Simulation summary

Compound, Symmetry, Case, Theory, Remark, Result
SnPb3Se2Te2, "Cmmm, no. 65", -, GFN1-xTB (tight binding), -, "Hill-averaged shear modulus G_H 49.92 GPa; Young's modulus (Voigt–Reuss–Hill average) 127.9 GPa; Poisson's ratio (Voigt–Reuss–Hill average) 0.281; v_L (polycrystal) 4.299 km s⁻¹; speed of sound (shear waves, polycrystal) 2.373 km s⁻¹; Debye temperature from elastic constants 262.4 K"
PbGe2Si5, "Pmm2, no. 25", at 8 GPa, r2SCAN, -, spectral reflectance at 589 nm 40.43 %; 193 nm refractive index 1.061; 193 nm extinction coefficient 2.839
LiMnIrO6, P312, -, v2-sregTM, doubtful, net spin moment 0.1 Bohr magnetons per atom
SnB2VO6, R-3, -1.6% uniaxial strain along [0001], OFR2, -, net spin moment 0.1 Bohr magnetons per atom
Ti-Rh compound Ti8Rh, "I4/mmm, no. 139", -, HSE06, -, theoretical energy band gap 0.0 eV
Co-Rh-Pt-Ni compound Co3Rh2PtNi2, "Cm, no. 8", -, HSE06, doubtful: it includes the strain energy of another functional's geometry, ΔH_f -0.2 eV per atom
Hf-Mn-Ga compound HfMn2Ga4, "Immm, no. 71", -, HSE06, doubtful, cell volume per atom 17 Å3/atom
Zr2GeC MAX phase, -, (0001) plane strained biaxially by +2.25%, MS2, -, density of electronic states g(E) within roughly 0.2 eV on either side of the Fermi level 0.390 states/eV per atom